## tetragonal Na₂GeMoN₄ [No. 82], uniaxial strain ∥ [001]: -0.8%
M06 results
calculated band gap: 3.75 eV

## tetragonal ordered AgZn₀.₅Cd₀.₅ [No. 119]
SOGGA11 results
calculated band gap: 0.00 eV

## tetragonal BaIn₂Ga₂ [No. 139], pressure: 6 GPa
DFT-r2SCAN results
change in volume: -9.485 %

## trigonal CaLaPt₂As₂ [No. 164]
DFT-HSE06 results
volume: 21.9 Å³ per atom

## orthorhombic ordered AlAs₀.₇₅Sb₀.₂₅ [No. 38]
DFT-PBEsol results
remark: without LO-TO splitting
highest zone-center phonon: 370 cm⁻¹

## rhombohedral KMoCl₆ [No. 148]
PET-OMat-S (machine-learned potential) results
bulk modulus: 6 GPa

## tetragonal Ti₃NbW₂Al₂ [No. 107]
PET-OMAD-S (machine-learned potential) results
shear modulus (Hill average): 65.03 GPa
Young's modulus (Hill average): 170.2 GPa
highest zone-centre vibration of the computed cell: 334.8 cm⁻¹
energy of mixing from Ti2WAl and Nb2WAl in the P4/mmm structure: -13.67 meV/atom
Poisson's ratio (Hill average): 0.309
longitudinal speed of sound in a polycrystal: 5.244 km/s

## tetragonal Sc₂Y [No. 139]
MACE-MPA-0 (machine-learned potential) results
volume: 27.2 Å³ per atom